| Formula | Space group | Case | Theory | Remark | Result |
|---|---|---|---|---|---|
| Ruddlesden–Popper Sr3Ti2O7 | - | Ta replacing Ti, 1 of 4 replaced | DFT (PBEsol) | doubtful | total spin moment m_s of the cell 0.022 μ_B; largest single-site spin moment (m_max) 0.138 μ_B |
| Li2RuSb2 | No. 63 | - | DFT-LDA | - | formation energy -0.16 eV atom⁻¹ |
| HfTa2C3 | Immm | (001) surface, 19.2 Å film | DFT (PBEsol) | - | work function φ 4.31 eV |
| (11-20)-oriented SrHfCO surface | No. 160 | 3.4 Å thick film | HSE06@PBE | - | calculated band gap E_g 1.25 eV |
| (110)-oriented Heusler LiAg2In surface | - | 7.1 Å thick film | DFT (PBE) | doubtful: the cell's symmetry or starting geometry may have kept it from a lower structure | DOS within ~0.2 eV of E_F 0.477 states/eV per atom |
| half-Heusler niobium iron antimonide | - | Ti replacing Nb, 1 of 8 replaced | r2SCAN meta-GGA | - | total spin moment m_s of the cell 1.001 μ_B; largest single-site spin moment (m_max) 0.316 μ_B |
| Sc2TiSiO7 | Cm | (010) surface, 4.4 Å film | DFT (PBE) | - | calculated band gap E_g 3.14 eV |
| copper iron tin sulfide | No. 42 | Bi replacing Sn, 1 of 4 replaced | DFT (PBEsol) | doubtful | total spin moment m_s of the cell 0.060 μ_B; largest single-site spin moment (m_max) 2.944 μ_B |
| Cd2SeS | Pmn21 | (100) surface, 8.6 Å film | r2SCAN meta-GGA | - | average nearest-neighbor distance ⟨d_NN⟩ 2.525 Å; vertical distance between the film's topmost and bottommost nuclei 6.944 Å; shortest interatomic distance 2.477 Å |
| manganese(II) selenide | No. 166 | neutral vacant Mn site, cell size N_atoms = 28 | DFT-LDA | doubtful: the moment doesn't fit the electron count, so bands are partly filled on this k-mesh | total spin moment m_s of the cell 3.829 μ_B; largest single-site spin moment (m_max) 4.159 μ_B |
| (11-20)-oriented In2Ga2AlAs5 surface | No. 160 | 6.3 Å thick film | SevenNet-l3i5 (machine-learned potential) | - | specific surface energy 0.50 J m⁻² |
| MgBrI | No. 156 | sheet, 2-layer | PBE+D3(BJ) | doubtful | electron affinity (EA) 2.79 eV |
| (110)-oriented MoFeCuMg surface | No. 99 | 3.7 Å thick film | DFT (PBEsol) | - | work function φ 4.15 eV |
| NiCuZn2 | Pmmm | - | DFT (PBEsol) | - | formation energy -0.18 eV atom⁻¹ |
| SrCaTiSnO6 | Pmmm | - | DFT (PBE) | - | average nearest-neighbor distance around Ca (CN = 12) 2.823 Å |
| WMoSe3S | P3m1 | - | PBE+D3(BJ) | - | unit-cell parameter a 3.246 Å; unit-cell parameter c 12.59 Å |